r²SCAN run on Ni2RuV (No. 123) finished: reflectance at 450 nm = 67 %, reflectance at 550 nm = 69 %, reflectance at 633 nm = 69 %, reflectance at 650 nm = 69 %
r²SCAN run on IrTiZn3 (No. 11) finished: reflectance at 450 nm = 54 %, reflectance at 550 nm = 56 %, reflectance at 633 nm = 58 %, reflectance at 650 nm = 58 %
r²SCAN run on BiMg3Pt (No. 11) finished: reflectance at 450 nm = 58 %, reflectance at 550 nm = 56 %, reflectance at 633 nm = 53 %, reflectance at 650 nm = 53 %
r²SCAN run on YMg2Au2Ga2 (R-3m) finished: reflectance at 450 nm = 42 %, reflectance at 550 nm = 41 %, reflectance at 633 nm = 41 %, reflectance at 650 nm = 45 %
r²SCAN run on P3Sc4 (No. 220) finished: reflectance at 450 nm = 38 %, reflectance at 550 nm = 38 %, reflectance at 633 nm = 37 %, reflectance at 650 nm = 37 %
r²SCAN run on Pd12PtSn3 (No. 123) finished: reflectance at 450 nm = 61 %, reflectance at 550 nm = 63 %, reflectance at 633 nm = 63 %, reflectance at 650 nm = 64 %
r²SCAN run on Zr2TiIr3 (Immm) finished: reflectance at 450 nm = 54 %, reflectance at 550 nm = 52 %, reflectance at 633 nm = 51 %, reflectance at 650 nm = 52 %
r²SCAN run on Ga2HfZn2Zr (No. 164) finished: reflectance at 450 nm = 45 %, reflectance at 550 nm = 48 %, reflectance at 633 nm = 51 %, reflectance at 650 nm = 52 %
r²SCAN run on As4TiW (No. 8) finished: reflectance at 450 nm = 50 %, reflectance at 550 nm = 49 %, reflectance at 633 nm = 51 %, reflectance at 650 nm = 51 %
r²SCAN run on Ag2Ge2ScY (No. 156) finished: reflectance at 450 nm = 51 %, reflectance at 550 nm = 56 %, reflectance at 633 nm = 57 %, reflectance at 650 nm = 57 %
r²SCAN run on La3Ni2Si3 (No. 63) finished: reflectance at 450 nm = 44 %, reflectance at 550 nm = 45 %, reflectance at 633 nm = 46 %, reflectance at 650 nm = 47 %
r²SCAN run on Ag3Au2Zn8 (R-3m) finished: reflectance at 450 nm = 71 %, reflectance at 550 nm = 71 %, reflectance at 633 nm = 71 %, reflectance at 650 nm = 71 %